1. interstitial H at the coincidence interface of B20 CoSi(001) with TiN(001), Γ = 1/0.77 atoms/nm², 4:9 interface supercell, twisted by 0°, TiN lattice strained -2.4% and -2.4%: DFT-r2SCAN (remark: not checked against measurements; an idealized interface, with no sites tried inside the TiN; the host has moments that may be an artifact; the interface was relaxed in a higher electronic state) lowest segregation energy relative to an interstitial site in bulk CoSi (negative = favored) -0.74 eV